DFT (PBEsol) predicts that NaI in Fm-3m has a cell length a of 6.409 Å, a density of 3.783 g/cc, an average distance from each atom to its closest neighbor of 3.204 Å and a mean bond length at the I site for 6-fold coordination of 3.204 Å. Experiment gives it a = 6.473 Å (fcc, 298 K) and a density of 3.67 g/cm³ (undoped). DFT (PBEsol) predicts that In2AlN3 in P-3m1 (-1.2% uniaxial strain parallel to [0001]) has a cell length a of 3.155 Å, a unit-cell edge length c of 7.705 Å, a density of 7.465 g/cc, an average distance from each atom to its closest neighbor of 2.197 Å, a minimum first-shell distance around N of 2.119 Å and a longest N–neighbour distance in the first coordination sphere of 2.303 Å.